Calculated properties

## bare monoclinic HfO2(001), surface Hf atom (bonded to 5 O, and to O of the adsorbate; 0.8 Å below the adsorbate-free surface's top heavy atom) beside intact adsorbed CO2, coverage 0.95 per nm²
PBEsol ΔSCF on r²SCAN+rVV10 geometries results
remark: its lab check passed, but had no case like this; the surface is metastable, as it has a lower form; its calibration, in a metal, may not carry over; less sure for a transition metal in a compound
core-level Hf 4f7/2 binding energy (from the vacuum level of the adsorbate-free surface, calibrated to one measured line): 21.90 eV